Calculated properties

Compound & System & Theory & Remark & Result \\
\hline
amorphous InGaZnO4 of low density (5.53 g/cm³) & H atom (of a hydroxyl; nearest O at 0.990 and 1.65 Å; its O has In at 2.10 Å (which has 5 O), In at 2.10 Å (6 O)) at interstitial H (charge +1; as a hydroxyl; nearest metals Ga at 2.5 Å, In at 2.7 Å, In at 2.7 Å, In at 2.8 Å and Zn at 3.1 Å) & HSE06 on r²SCAN geometries & such values missed their lab check, which had only other elements; a learned potential made the glass & C_Q (e²qQ/h) of ²H 0.212 MHz; quadrupolar asymmetry 0.04 \\
α-cristobalite SiO$_{2}$(101) slab terminated by single silanols at a coverage of 4.9 nm⁻² & reaction O-[C3H9Si]* + Ru(EtCp)2 → O-Ru(EtCp)* + [C3H9Si]EtCp (Ru(EtCp)2 = bis(ethylcyclopentadienyl)ruthenium) at a full inhibitor layer of (dimethylamino)trimethylsilane (bound by SiMe3(NMe2) + H* → SiC3H9* + C2H7N; 2.5 per nm²), less one molecule per cell,, at a gas pressure of 10 Pa, in a 1.63 nm² simulation cell & transition-state theory on HSE06-D3(BJ)//r²SCAN+rVV10 & not checked against measurements; a higher saddle may lie on the way; from a constrained structure, not a true saddle; the separated products may be too high; with estimated vibrations & log10 of the site-normalized net reaction rate in s⁻¹ at 150 °C, with competing channels neglected -40.3; log10 of the site-normalized net reaction rate in s⁻¹ at 250 °C, with competing channels neglected -33.2; log10 of the site-normalized net reaction rate in s⁻¹ at 350 °C, with competing channels neglected -28.4 \\